First-principles data

Crystal; Symmetry; Case; Functional; Remark; Result
c-silicon; -; arsenic–nitrogen defect pair (As_Si–N_i), minimum-energy configuration at every charge state; hybrid DFT (HSE06); -; "relaxation volume (charge 0) 10.5 Å³; slope of the formation energy with tensile biaxial strain in the (001) plane (charge 0, minimum over orientations) -111 meV/%; slope of the formation energy with tensile biaxial strain in the (001) plane (charge 0, maximum over orientations) -20 meV/%; slope of the formation energy with tensile strain under uniaxial stress along [110] (charge 0, minimum over orientations) -98 meV/%; slope of the formation energy with tensile strain under uniaxial stress along [110] (charge 0, maximum over orientations) 14 meV/%"
the gas-phase dissociation GeCl(OH)3 → GeCl(OH)2 + OH; -; -; CCSD(T)//ωB97X-D3(BJ); not checked against measurements; bond dissociation energy at 0 K 4.48 eV
NiAl; Pm-3m; Ar trapped at a vacancy of Ni, Ar next to 8 Al and 6 Ni; r2SCAN+rVV10 on rescaled r2SCAN geometries; "not checked against measurements; the small cell strains the interstitial, raising its energy"; "binding energy of interstitial Ar to the vacancy (positive if they attract, without zero-point energy) 4.42 eV; binding energy of interstitial Ar to the vacancy (positive if they attract, with zero-point energy from r2SCAN) 4.44 eV"
C49-TiSi2(021) slab (bulk axes a < c < b) with a layer of Br adatoms on its Si-terminated surface; -; slab area 1.36 × 10⁻¹⁴ cm² per cell; RPBE//rev-vdW-DF2; "not checked against measurements; the surface itself rearranges"; "mean formation energy per adsorbate (8.8 per nm², against Br2(g)) -1.17 eV; mean formation energy per adsorbate (9.6 per nm², against Br2(g)) -1.06 eV"
gaseous In(NMe2)2; -; name: bis(dimethylamido)indium; B2GP-PLYP-D3(BJ)//ωB97X-D3(BJ); "not checked against measurements; a ground state's spin is unsure"; adiabatic ionization energy 6.33 eV
ClF3 adsorbed on the amorphous HfO2 surface carrying 6.7 OH per square nanometre; -; intact molecule, surface coverage 0.84 nm^-2; rev-vdW-DF2//r2SCAN+rVV10; "not checked against measurements; one small patch, and a learned potential made the glass; at best metastable, as a reacted form is lower in r2SCAN+rVV10"; adsorption energy (negative if bound) -1.37 eV
cubic BAs; F-43m; interstitial H, charge -1, no free-carrier scattering, 1e20 defects/cm³; HSE06 (partly with r2SCAN force constants) + T-matrix and Boltzmann transport; "the same calculation in r2SCAN missed its lab check on dopants that give free carriers; from a small supercell, whose images affect the defect strongly"; "mean phonon-defect scattering rate (1.5 THz) 0.17 ns⁻¹; mean phonon-defect scattering rate (2 THz) 0.60 ns⁻¹; mean phonon-defect scattering rate (3 THz) 4.9 ns⁻¹; mean phonon-defect scattering rate (4 THz) 33 ns⁻¹; mean phonon-defect scattering rate (6 THz) 42 ns⁻¹; mean phonon-defect scattering rate (8 THz) 32 ns⁻¹"
amorphous SiO2 film surface with an areal OH density of 4.1/nm²; -; "reaction [C5H9O2]* + Hf(NMe2)4 → NMe2* + [C5H9O2]Hf(NMe2)3 (Hf(NMe2)4 = tetrakis(dimethylamido)hafnium) at a full inhibitor layer of pivalic acid (bound by tBuCOOH + OH* → C5H9O2* + H2O; 2.8 per nm²), 1.45 nm² of surface per supercell"; r2SCAN+rVV10; "an unconfirmed saddle; one patch of a glass that a learned potential made; the slab has a lower form"; "Bader charge of the reacting Si atom at the transition state 3.31 e; Bader charge of the reacting O atom at the transition state -1.44 e; Bader charge of the reacting Hf atom at the transition state 2.52 e; Bader charge of the reacting N atom at the transition state -1.22 e"